First-principles data

Calculations on C1 N3 Ta1 Zr3 in Amm2 with HSE12s+SOC yield a theoretical band gap Eg of 0.00 eV.
With DFT (PBEsol), we obtain for Pt1 Ta3 in Pm-3n (remark: without LO-TO splitting) a top zone-centre optical mode of 233 1/cm.
Calculations on Cu2SiS2Se in Imm2 with PET-OMAD-S (machine-learned potential) yield an average volume per atom of 18.1 Å³ per atom.
With hybrid DFT (HSE06), we obtain for Cu1 Li1 Sc2 Te4 in I-42m an E_f of -1.01 eV atom⁻¹.
With PET-MAD-S 1.6 (machine-learned potential), we obtain for NaCaYF6 in P3 a Voigt–Reuss–Hill shear modulus of 48.96 GPa, a polycrystalline Young's modulus (Hill) of 123.9 GPa, a C11 of 145.6 GPa, a C12 of 52.81 GPa, a C13 of 59.56 GPa and a C33 of 158.8 GPa.
Calculations on Au1 In1 Te2 in R3m with DFT (PBEsol) yield a ρ0λ averaged over transport directions of 63.97 10⁻¹⁶ Ω m², a basal-plane ρλ of 58.52 10⁻¹⁶ Ω m², a ρ0λ along c of 78.63 10⁻¹⁶ Ω m², a ν_VRH of 0.387, a longitudinal sound speed in the polycrystalline material of 3.003 km/s and a polycrystalline shear wave velocity of 1.290 km/s.
Calculations on Ga2 O5 Zn2 in R3m with DFT-LDA yield an E_f of -1.98 eV atom⁻¹.
With hybrid DFT (HSE06), we obtain for TiRuCoGa in F-43m an incompressibility of 227 GPa.
Calculations on Mg3 Y1 in Pm-3m with DFT (r2SCAN) yield an average volume per atom of 25.3 Å³ per atom.
With DFT (r2SCAN), we obtain for marcasite-type nickel diselenide in Pnnm a min. optical phonon freq. at Γ (imag. as negative) of 81.44 1/cm.
Calculations on As1 La2 Nb1 O8 in I-4m2 with DFT (r2SCAN) yield an average volume per atom of 15.8 Å³ per atom.
Calculations on Al1 Mn1 Os1 in P4/nmm (-2% strain applied along the [100] axis) with hybrid DFT (HSE06) (remark: without LO-TO splitting) yield a top zone-centre optical mode of 403 1/cm.